DFT results

With r2SCAN, we obtain for BeMoN2 (R3m) a density of 6.28 g/cm3, a formation energy ΔE_cp relative to the most competing phases of -76 meV/atom and an energy of cohesion of 5.66 eV atom⁻¹.